According to ωB97M-V//r2SCAN+rVV10, the reaction [C5H7O2]* + MoO2Cl2 → Cl* + [C5H7O2]MoO2Cl* at a full inhibitor layer of acetylacetone (enol) (bound by Hacac + OH* → C5H7O2* + H2O; 2.0 per nm²), less one molecule per cell, on amorphous TiO2 with 4.1 OH/nm² (1.46 nm² of surface per supercell) (remark: not checked against measurements; one patch of a glass that a learned potential made) has a transition-state energy (relative to the separated reactants) of 0.10 eV, an activation barrier (from the adsorbed state) of 1.18 eV and a reaction energy (from the separated reactants to the adsorbed products) of -0.89 eV.
At the transition-state theory on rev-vdW-DF2//r2SCAN+rVV10 level, the reaction N-H* + Mo(NtBu)2(NMe2)2 → N-Mo(NtBu)(NHtBu)(NMe2)2* (Mo(NtBu)2(NMe2)2 = bis(tert-butylimido)bis(dimethylamido)molybdenum) on AlN(0001) surface terminated by NH2 on three quarters of the top Al and by NH3 on the remaining quarter (in-plane cell area 1.00 nm², pressure of the gas 10 Pa) (remark: this method missed its lab check on sticking probabilities; a lower path may exist; crowded by its periodic images; the polar slab has an unscreened field; the product can fall back, so it assumes a further step that takes 1 s; the saddle may be that of another motion; with estimated vibrations) shows a log10 of the net rate per site in s⁻¹, ignoring competing reactions (150 °C) of -29.1, a log10 of the net rate per site in s⁻¹, ignoring competing reactions (250 °C) of -27.2, a log10 of the net rate per site in s⁻¹, ignoring competing reactions (350 °C) of -25.9 and a log10 of the net rate per site in s⁻¹, ignoring competing reactions (450 °C) of -25.0.
At the DFT (PBEsol) level, a substitutional manganese dopant (Mn_Mo) in molybdenum (remark: this method missed its lab check) shows an isotropic principal value of the elastic dipole (positive if it expands the crystal) of -5.9 eV.
At the DFT (r2SCAN) level, hydrogen in an interstitial position (H_i) in divanadium nitride (P-31m, No. 162) (most favorable position, H surrounded by 6 V and 2 N atoms) (remark: rough, from a coarse k-mesh) shows a relaxation volume of 0.9 Å³.
According to RPBE//rev-vdW-DF2, CH3C(CH3)N adsorbed on Al/Ni-terminated NiAl(110) (remark: the same calculation in rev-vdW-DF2 missed its lab check) has a formation energy (against CH4(g), NH3(g) and H2(g)) of 3.47 eV.
According to LAK on r2SCAN geometries, SnO2 (P42/mnm) doped on the Sn site at an atomic ratio Ta/(Ta + Sn) = 3.12% (8.6×10²⁰ cm⁻³) (without spin-orbit coupling, periodic arrangement of neutral dopant atoms, undoped bulk r2SCAN cell dimensions) (remark: not checked against measurements; the Fermi level is uncertain) has a Fermi level above the conduction band edge of 1.039 eV.
According to DD-r2SCAN + one-dimensional multiphonon theory with HSE06 coupling, a missing nitrogen atom paired with silicon on the nitrogen site (v_N–Si_N) in β-trisilicon tetranitride (P63/m, No. 176) (3-fold Si-coordinated N site (mean distance 1.73 Å) and 3-fold Si-coordinated N site (mean distance 1.74 Å), total magnetic moment 0 μB for q = 0 and 1 μB for q = -1, metastable configuration for q = -1) (remark: one charge is never the lowest (negative U); from an extrapolated curve; depends on where the coupling is taken; such values missed their lab check badly, and real capture can be far faster) has a direct multiphonon capture cross-section at 300 K (electron capture at charge 0) of 1.4e-24 cm².
According to a mean-field microkinetic model on rev-vdW-DF2 (worse than guessing on published processes), thermal ALD of Rh on Rh(111) from Rh(acac)(CO)2, then HI, then H2 (doses: 10 Pa for 2 s then 100 Pa for 10 s then 100 Pa for 10 s, with 5 s purges, acac: acetylacetonate) (remark: this model missed its lab check; the model has no sink for the precursor's carbon, so any that stays limits growth; saturation is unsure, as dense layers rebuild the surface; by-products leave only because the model's crowding weakens their binding; self-limited growth) has a net Rh growth per cycle (200 °C) of 4.5 atoms/nm².